{"compound": "CdSe", "space_group": "P4_2/mnm, No. 136", "lab value": "CdSe (P63mc): Poisson's ratio = 0.37", "method": "Stillinger-Weber (force field)", "elastic constant C44 [GPa]": 24.73, "Poisson's ratio (Hill average)": 0.299}
{"compound": "ScAuCuGa", "space_group": "F-43m, No. 216", "method": "DFT (PBEsol)", "elastic constant C44 [GPa]": 39.14, "Poisson's ratio (Hill average)": 0.425}
{"compound": "NbAu4Ag", "space_group": "P4/mmm, No. 123", "method": "MACE-MPA-0 (machine-learned potential)", "elastic constant C44 [GPa]": 40.52, "Poisson's ratio (Hill average)": 0.385, "longitudinal speed of sound in a polycrystal [km/s]": 3.338, "transverse speed of sound in a polycrystal [km/s]": 1.442, "elastic Debye temperature [K]": 185.3}
{"compound": "ScPd2In2", "space_group": "P-3m1, No. 164", "method": "PET-OMAD-S (machine-learned potential)", "elastic constant C44 [GPa]": 36.98, "Poisson's ratio (Hill average)": 0.320, "longitudinal speed of sound in a polycrystal [km/s]": 4.384, "transverse speed of sound in a polycrystal [km/s]": 2.255, "elastic Debye temperature [K]": 279.2}